{"formula": "h-BN", "sg": "P63/mmc", "case": "F on N's site", "xc": "r2SCAN+rVV10", "nearest-neighbor F-B distance (charge state 0) [Å]": 1.37, "Δr(F) from the lattice site, q = 0 [Å]": 1.48, "nearest-neighbor F-B distance (charge state -1) [Å]": 1.36, "Δr(F) from the lattice site, q = -1 [Å]": 1.73}
{"formula": "bare, unpassivated (001) surface of the monoclinic polymorph of HfO2", "case": "surface Hf atom (bonded to 6 O; 0.9 Å below the adsorbate-free surface's top heavy atom) beside reacted H2S (split into SH (on Hf) and H (on O)), adsorbed at a surface density of 0.95 × 10¹⁴ per cm²", "xc": "r2SCAN+rVV10", "remark": "the surface is metastable, as it has a lower form; other products may be lower", "smallest bond length d(Hf–O) [Å]": 2.04, "longest Hf–O bond length [Å]": 2.24}
{"formula": "gas-phase dissociative electron attachment e⁻ + Ta(iPr)Cl4 → Ta(iPr)Cl3⁻ + Cl", "xc": "ωB97M-V//ωB97X-D3(BJ)", "remark": "not checked against measurements", "reaction threshold energy from thermochemistry at 0 K [eV]": 2.32}
{"formula": "amorphous In-Ga-Zn-O (In:Ga:Zn = 2:3:1)", "case": "interstitial H (charge +1)", "xc": "DFT (r2SCAN)", "remark": "not checked against measurements; a learned potential made the glass; without the cell's charged background, about 0.2 eV higher per unit of positive charge; with the core hole its sign may differ; some sites include a lasting rearrangement of the glass", "mean of 8 per-site averages of the initial-state O 1s XPS binding energy shift for non-hydroxyl oxygen within 4 Å of the defect, with respect to the same atoms in its absence [eV]": 0.14, "initial-state ΔE_B(O 1s) (mean for non-hydroxyl O within 4 Å of the defect, referenced to the same atoms in the defect-free cell, lowest of 8 sites) [eV]": 0.00, "initial-state O 1s binding energy shift (averaged over non-hydroxyl O within 4 Å of the defect, relative to the same atoms in the defect-free structure, maximum of 8 sites) [eV]": 0.25}